Computed values

Formula & Symmetry & Theory & Result \\
\hline
monoclinic HfSeS2 & No. 6 & r2SCAN+D4 & net magnetization 0.00 μ_B/atom \\
hexagonal LaZnSn & No. 186 & DFT (r2SCAN) & formation energy from the elements -0.72 eV per atom \\